Calculated properties

r²SCAN run on cesium sodium silver fluoride (Cs2Na3AgF6) (C2, no. 5) (remark: without LO-TO splitting) finished: highest Γ-point phonon frequency = 348 cm^-1
r²SCAN run on silver lanthanum fluoride (AgLaF4) (P4/mmm, no. 123) finished: G_VRH = 24.34 GPa, Hill Young's modulus EH = 65.86 GPa, elastic stiffness constant C11 = 143.3 GPa, elastic stiffness constant C12 = 63.46 GPa, elastic stiffness constant C13 = 47.25 GPa
HSE06 run on MnGeF6 (P-1, no. 2) finished: conduction-band effective mass = 0.57 m0
r²SCAN run on intermetallic Sc2ZnAl3 (P63/mmc, no. 194) finished: formation energy per atom = -0.5 eV atom⁻¹
LDA run on SnSi4Ge2C (Pm) finished: cell volume per atom = 19 A^3/atom
PET-OMat-S (machine-learned potential) run on CdMg4S4Se (I-4m2, no. 119), -4.5% (110) biaxial strain, out-of-plane dimension fixed finished: ΔE vs. the undeformed cell = 37.47 meV/atom, mean in-plane stress (negative in compression) = -5.994 GPa
HSE06 run on intermetallic YNiAuZn (R3m, no. 160), (0001)-plane biaxial strain: +1.5% finished: cell volume per atom = 19 A^3/atom
r²SCAN run on GaAlB2As2P2 (Pm, no. 6) finished: cell volume per atom = 17 A^3/atom
PET-MAD-S 1.6 (machine-learned potential) run on scandium palladium silicide (ScPdSi) (P63/mmc, no. 194) finished: G_VRH = 65.73 GPa, Hill Young's modulus EH = 166.9 GPa, elastic stiffness constant C11 = 266.2 GPa, elastic stiffness constant C12 = 114.3 GPa, elastic stiffness constant C13 = 72.10 GPa, elastic stiffness constant C33 = 128.9 GPa
r²SCAN run on intermetallic Nb4Ni (Fmmm, no. 69), at a pressure of 4 GPa finished: frequency of the lowest Γ-point optical mode (negative values denote imaginary frequencies) = 77.86 cm^-1
r2SCAN+SOC run on intermetallic BaAgGa (P4/nmm, no. 129) finished: electronic density of states near the Fermi level (within about 0.2 eV) = 0.769 states/eV per atom
PET-MAD-S 1.6 (machine-learned potential) run on scandium gallium copper oxide (Sc2GaCu3O6) (C2/m, no. 12) finished: bulk modulus B0 = 150 GPa